Calculated properties

formula  symmetry  case  method  remark  adsorption energy of N by RPBE [eV]
hexagonal SmAgSi  #189  (11-21)-oriented surface  RPBE  -  -0.79
YCoPO  P4/nmm  (102) surface  RPBE  -  0.08
orthorhombic SrCo<sub>2</sub>Ga<sub>3</sub>  #63  (100)-oriented surface  RPBE  relaxed again to a c axis 7% longer than its try's  -0.09
orthorhombic HfZr<sub>2</sub>O  #52  -  RPBE  −2.90 eV on another face  -3.35
hafnium indium carbide MAX phase  -  (0001)-oriented surface  RPBE  -  -2.41
Ba6Ga2O  P21/c  (10-4) surface  RPBE  -  -1.02
Hf4ZrN5  I4/m  -  RPBE  -  0.31
tetragonal Zr<sub>2</sub>Co<sub>2</sub>Zn  #127  (201)-oriented surface  RPBE  -  -1.23
orthorhombic CeAsS  #62  (100)-oriented surface  RPBE  -  1.65
tetragonal MgTiNi  #129  (001)-oriented surface  RPBE  -  -0.91
cubic Mg<sub>8</sub>Pt<sub>4</sub>B  #227  (111)-oriented surface  RPBE  -  -0.18
hexagonal SrTl<sub>2</sub>  #194  (10-12)-oriented surface  RPBE  relaxed again to a volume 11% larger than its try's  1.09